Simulation summary

When CsCl-type ScMg (ε_[110] = +1%, uniaxial) is calculated with r²SCAN, the volume per atom is 23.4 Å³ per atom.